Calculated properties

C20Br14N4 (space group #2), pressurized to 3 GPa by rVV10 → m_e* 1.46 m0
BaSr3Ce2O6 (space group #5) by GGA-PBEsol → mean distance between the cerium site and the 6 closest atoms 2.468 Å
CoTeCl (space group #2), at the lattice parameters of CoSeCl by HSE06 → calculated minimum direct energy gap 1.980 eV
PbSnO3 (space group R3c) by TASK → median optical excitation energy 8.233 eV
CaClI (space group #12) by LDA (remark: doubtful) → m_e* 0.79 m0
CoPd (space group #166), pressurized to 9 GPa by r²SCAN → V/N 12.6 Å³ per atom
BaPbF6 (space group #148) by HSE06 (remark: doubtful) → hole eff. mass (directional harmonic avg.) 2.531 m0
Zn3Al2S5Se (space group #146) by PET-OMat-S (machine-learned potential) → Hill-averaged shear modulus G_H 26.78 GPa, E_VRH 67.50 GPa, c11 78.45 GPa, c12 29.90 GPa, c13 24.74 GPa, c33 109.7 GPa